rev-vdW-DF2 predicts that CF3COOH adsorbed on bare Rh(111) (coverage 1.01 per nm², intact) has a closest bonding distance of adsorbate C to surface Rh of 2.09 Å.